{"formula": "triclinic ordered Na0.25Li0.75O", "sg": "P1", "case": "P1 ordering", "xc": "DFT-HSE06", "remark": "doubtful: the cells may differ in a second way, such as a distortion that only some of them made, so their differences needn't come from the stated change", "calculated VBM–CBM gap [eV]": 4.58}
{"formula": "triclinic Al4B2N2As3P", "sg": "P1", "case": "at 5 GPa", "xc": "DFT-PBEsol", "R(589 nm) [%]": 33.31, "589 nm refractive index": 3.708, "extinction coefficient κ (λ = 589 nm)": 0.278, "193 nm refractive index": 2.030, "extinction coefficient κ (λ = 193 nm)": 2.717}